DFT results

Calculations on the reaction [C6H5N]H* + SiH3(NiPr2) → [C6H5N]SiH3* + HNiPr2 (SiH3(NiPr2) = (diisopropylamino)silane) at a full inhibitor layer of aniline (bound by aniline → C6H6N* + ½ H2; 5.4 per nm²) on clean Cu(111) (at a gas pressure of 10 Pa, in a 1.48 nm² simulation cell) with transition-state theory on r²SCAN+rVV10 (remark: not checked against measurements; from a constrained structure, not a true saddle; the final products' energy is unknown; with estimated vibrations) yield a log10 of the net rate per site in s⁻¹, ignoring competing reactions (150 °C) of -72.1, a log10 of the net rate per site in s⁻¹, ignoring competing reactions (250 °C) of -58.6 and a log10 of the net rate per site in s⁻¹, ignoring competing reactions (350 °C) of -49.3.

With transition-state theory on ωB97M-V//r²SCAN+rVV10, we obtain for the reaction O-H* + Hf(NMe2)4 → O-Hf(NMe2)3* + HNMe2 (Hf(NMe2)4 = tetrakis(dimethylamido)hafnium) at a full inhibitor layer of trimethoxy(phenyl)silane (bound by SiPh(OMe)3 + H* → SiC8H11O2* + CH4O; 2.1 per nm²), less one molecule per cell, on a-SiO2 (4.1 OH/nm²) (at a gas pressure of 10 Pa, in a 1.45 nm² simulation cell) (remark: not checked against measurements; a higher saddle may lie on the way; an unconfirmed saddle; one patch of a glass that a learned potential made; the reference layer relaxed to a lower form; the slab has a lower form; with estimated vibrations) a log10 of the net rate per site in s⁻¹, ignoring competing reactions (150 °C) of 4.1, a log10 of the net rate per site in s⁻¹, ignoring competing reactions (250 °C) of 3.9 and a log10 of the net rate per site in s⁻¹, ignoring competing reactions (350 °C) of 2.9.

With transition-state theory on optB88-vdW//r²SCAN+rVV10, we obtain for the reaction Ru(tmm)(CO)3 → Ru(tmm)(CO)2* + CO* (Ru(tmm)(CO)3 = tricarbonyl(trimethylenemethane)ruthenium) at a full inhibitor layer of (dimethylamino)trimethylsilane (bound by SiMe3(NMe2) → SiC5H14N* + ½ H2; 2.0 per nm²) on bare W(110) (1.48 nm² cell, gas at 10 Pa) (remark: not checked against measurements; from a constrained structure, not a true saddle; the inhibitors move aside, over an unknown barrier; the rate leaves out the wait in a deeper state, so may be far too fast; the top may be a constrained point on the way into the layer; with estimated vibrations) a log10 of the net rate per site in s⁻¹, ignoring competing reactions (150 °C) of -17.4, a log10 of the net rate per site in s⁻¹, ignoring competing reactions (250 °C) of -14.4 and a log10 of the net rate per site in s⁻¹, ignoring competing reactions (350 °C) of -12.3.

With transition-state theory on r²SCAN+rVV10, we obtain for the reaction Si(nPr)Cl3 → SiC3H7* + Cl* + Cl* + Cl* (Si(nPr)Cl3 = trichloro(propyl)silane) on clean Ru(0001) (at a gas pressure of 10 Pa, in a 1.01 nm² simulation cell) (remark: this method missed its lab check on sticking probabilities; with estimated vibrations) a log10 of the net rate per site in s⁻¹, ignoring competing reactions (150 °C) of 3.8, a log10 of the net rate per site in s⁻¹, ignoring competing reactions (250 °C) of 3.1, a log10 of the net rate per site in s⁻¹, ignoring competing reactions (350 °C) of 2.5 and a log10 of the net rate per site in s⁻¹, ignoring competing reactions (450 °C) of 2.0.

Calculations on the reaction C3H9OSi* + H2O → C3H10OSi + OH* at a full inhibitor layer of (dimethylamino)trimethylsilane (bound by SiMe3(NMe2) + H* → SiC3H9* + C2H7N; 3.9 per nm²) on a-Ta2O5 (4.7 OH/nm²) (at a gas pressure of 10 Pa, in a 1.27 nm² simulation cell) with transition-state theory on rev-vdW-DF2//r²SCAN+rVV10 (remark: r2SCAN+rVV10 missed its lab check on layers' densities and losses; one patch of a glass that a learned potential made; the loss may only thin the layer; the slab has a lower form) yield a log10 of the net rate per site in s⁻¹, ignoring competing reactions (150 °C) of -0.3, a log10 of the net rate per site in s⁻¹, ignoring competing reactions (250 °C) of 0.0, a log10 of the net rate per site in s⁻¹, ignoring competing reactions (350 °C) of 0.2 and a log10 of the net rate per site in s⁻¹, ignoring competing reactions (450 °C) of 0.4.

Calculations on the reaction Ru(tmm)(CO)2* + H2 → Ru(tmm)(CO)2(H2) (which leaves the surface) on amorphous Si3N4 with 4.3 NH2 and 4.3 NH per nm², carrying the product of Ru(tmm)(CO)3 → Ru(tmm)(CO)2* + CO (at a gas pressure of 10 Pa, in a 1.16 nm² simulation cell) with transition-state theory on rev-vdW-DF2//r²SCAN+rVV10 (remark: not checked against measurements; a higher saddle may lie on the way; its edge-sharing tetrahedra may be unusually reactive; one patch of a glass that a learned potential made; the slab has a lower form) yield a log10 of the net rate per site in s⁻¹, ignoring competing reactions (150 °C) of -6.1, a log10 of the net rate per site in s⁻¹, ignoring competing reactions (250 °C) of -4.1, a log10 of the net rate per site in s⁻¹, ignoring competing reactions (350 °C) of -2.7 and a log10 of the net rate per site in s⁻¹, ignoring competing reactions (450 °C) of -1.6.

With transition-state theory on rev-vdW-DF2//r²SCAN+rVV10, we obtain for the reaction N-H* + Ru(EtCp)2 → N-Ru(EtCp)* + EtCpH (Ru(EtCp)2 = bis(ethylcyclopentadienyl)ruthenium) on NH-covered TiN(111) with one group on every site that the next nitrogen layer would occupy (at a gas pressure of 10 Pa, in a 0.93 nm² simulation cell) (remark: this method missed its lab check on sticking probabilities; a structure isn't fully relaxed; crowded by its periodic images; the path was followed in a higher electronic state) a log10 of the net rate per site in s⁻¹, ignoring competing reactions (150 °C) of -25.9, a log10 of the net rate per site in s⁻¹, ignoring competing reactions (250 °C) of -20.9, a log10 of the net rate per site in s⁻¹, ignoring competing reactions (350 °C) of -17.5 and a log10 of the net rate per site in s⁻¹, ignoring competing reactions (450 °C) of -15.0.

With transition-state theory on rev-vdW-DF2//r²SCAN+rVV10, we obtain for the reaction OH* + EtSH → SEt* + H2O (EtSH = ethanethiol) on a-HfO2 (6.7 OH/nm²) (at a gas pressure of 10 Pa, in a 1.19 nm² simulation cell) (remark: this method missed its lab check on sticking probabilities; an approximate top, which may be no true saddle; one patch of a glass that a learned potential made) a log10 of the net rate per site in s⁻¹, ignoring competing reactions (150 °C) of 1.2, a log10 of the net rate per site in s⁻¹, ignoring competing reactions (250 °C) of 1.7, a log10 of the net rate per site in s⁻¹, ignoring competing reactions (350 °C) of 1.9 and a log10 of the net rate per site in s⁻¹, ignoring competing reactions (450 °C) of 2.0.

With transition-state theory on HSE06-D3(BJ)//r²SCAN+rVV10, we obtain for the reaction O-H* + SiHCl3 → O-SiHCl2* + HCl on a-Al2O3 (7.2 OH/nm²) (at a gas pressure of 10 Pa, in a 1.11 nm² simulation cell) (remark: r2SCAN+rVV10 missed its lab check on sticking probabilities; includes a surface proton's move; one patch of a glass that a learned potential made; other bonds change too; the slab has a lower form) a log10 of the net rate per site in s⁻¹, ignoring competing reactions (150 °C) of 4.3, a log10 of the net rate per site in s⁻¹, ignoring competing reactions (250 °C) of 4.3, a log10 of the net rate per site in s⁻¹, ignoring competing reactions (350 °C) of 4.3 and a log10 of the net rate per site in s⁻¹, ignoring competing reactions (450 °C) of 4.2.

With transition-state theory on rev-vdW-DF2//r²SCAN+rVV10, we obtain for the reaction C2H5O* + H2 → EtOH + H* at a full inhibitor layer of ethanol (bound by EtOH + OH* → C2H5O* + H2O; 4.1 per nm²) on a-TiO2 (4.1 OH/nm²) (at a gas pressure of 10 Pa, in a 1.46 nm² simulation cell) (remark: r2SCAN+rVV10 missed its lab check on layers' densities and losses; one patch of a glass that a learned potential made; the loss may only thin the layer) a log10 of the net rate per site in s⁻¹, ignoring competing reactions (150 °C) of -14.2, a log10 of the net rate per site in s⁻¹, ignoring competing reactions (250 °C) of -11.0, a log10 of the net rate per site in s⁻¹, ignoring competing reactions (350 °C) of -8.9 and a log10 of the net rate per site in s⁻¹, ignoring competing reactions (450 °C) of -7.3.

Calculations on the reaction Mo(NMe2)4 → Mo(NMe2)3* + NMe2* (Mo(NMe2)4 = tetrakis(dimethylamido)molybdenum) at a full inhibitor layer of (dimethylamino)trimethylsilane (bound by SiMe3(NMe2) → SiC5H14N* + ½ H2; 2.0 per nm²) on clean Mo(110) (at a gas pressure of 10 Pa, in a 1.54 nm² simulation cell) with transition-state theory on rev-vdW-DF2//r²SCAN+rVV10 (remark: not checked against measurements; a structure isn't fully relaxed; from a constrained structure, not a true saddle; the final products' energy is unknown; the inhibitors move aside, over an unknown barrier; the top may be a constrained point on the way into the layer; with estimated vibrations) yield a log10 of the net rate per site in s⁻¹, ignoring competing reactions (150 °C) of -39.3, a log10 of the net rate per site in s⁻¹, ignoring competing reactions (250 °C) of -32.7 and a log10 of the net rate per site in s⁻¹, ignoring competing reactions (350 °C) of -28.2.